Simulation summary

Calculations on Se on O's site in WO3 (space group P21/c) (on the 4e site with 2 W neighbours at a mean 1.97 Å) with HSE06 (remark: this charge state isn't settled) yield a dNN(Se–W) at q = 0 of 2.27 Å and a displacement of Se from the lattice site in charge state 0 of 0.83 Å.
Calculations on bilayer WSSe with the Se–Se interface (S–W–Se/Se–W–S) and AbA BcB stacking (ε_biaxial = -4%, registry given bottom first, anions in caps) with HSE06 on r2SCAN+rVV10 geometries (remark: not checked against measurements) yield a computed band gap Eg of 1.95 eV.